According to DFT (r2SCAN), orthorhombic ordered Sb2Se1.5S1.5 (Pmn2_1) (remark: doubtful: it includes the strain energy of another functional's geometry) has a Sb2Se3–Sb2S3 mixing energy (Pnma endmembers as reference) of 4.927 meV atom⁻¹.